| Formula | System | Functional | Remark | ΔE$_B$(O 1s, initial state) with respect to the pristine-film O average [eV] | O 1s binding energy shift in the initial-state approximation, relative to the same atom without the defect [eV] |
|---|---|---|---|---|---|
| amorphous In-Ga-Zn oxide (In:Ga:Zn = 2:1:3) | O atom (bonded to 2 In and 1 Zn; 2.83 Å from the defect) at an O vacancy holding one H (charge +1; as H on metal; the missing O was bonded to 2 In and 1 Zn; nearest metals Zn at 1.8 Å, In at 2.0 Å, In at 2.3 Å, In at 3.3 Å and Zn at 3.5 Å) | DFT-r2SCAN | not checked against measurements; a learned potential made the glass; without the cell's charged background, about 0.2 eV higher per unit of positive charge; with the core hole its sign may differ | -0.21 | 0.13 |